Calculated properties

ordered ScSe0.2S0.8 (R-3m, No. 166) by r2SCAN → maximum phonon energy 42 meV